Calculated properties

Ga5Al3TeSe7 (space group P3m1)
functional: DFT (LDA)
average electron effective mass: 0.13 m₀

SrLa2O4 (space group C2/m)
functional: rVV10
average electron effective mass: 0.63 m₀